DFT results

TM predicts that CuAgSnS2Se in P21 (remark: doubtful: it includes the strain energy of another functional's geometry) has an energy of mixing from Ag2SnS2Se and Cu2SnS2Se in the Cmc21 structure of -2.168 meV/atom.